First-principles data

| Formula | Case | Method | Remark | Quadrupole coupling C_Q of ¹⁷O [MHz] |
|---|---|---|---|---|
| amorphous-phase InGaZnO₄ | O atom (bonded to 1 In, 2 Ga and 2 Zn; 3.16 Å from the defect) at interstitial H (charge -1; as a hydroxyl; nearest metals Ga at 2.6 Å, Zn at 2.6 Å, Zn at 2.8 Å, In at 2.9 Å and In at 3.1 Å) | LAK on r²SCAN geometries | such values missed their lab check; a learned potential made the glass; metals trap two of the electrons, and in HSE06 such forms are almost never as stable as charge +1 | 2.01 |